First-principles data

crystal & space group & theory & incompressibility [GPa] \\
\hline
Sc$_6$Ta$_2$C$_7$ & C2/m & r²SCAN & 184 \\